DFT results

Within r2SCAN meta-GGA, NdFe2Si2 (space group I4/mmm) is found to have an average volume per atom of 16.5 Å³ per atom.
Within r2SCAN+D4, Ti2Nb4N3Cl5F (space group Pc) is found to have an average volume per atom of 16.3 Å³ per atom.
Ca15Hf2Ti13Tc2O48 (space group P1) was studied in r2SCAN meta-GGA, where its average volume per atom equals 11.4 Å³ per atom.
ErGaS3 (space group Ama2) was studied in optB86b-vdW, where its average volume per atom equals 24.8 Å³ per atom.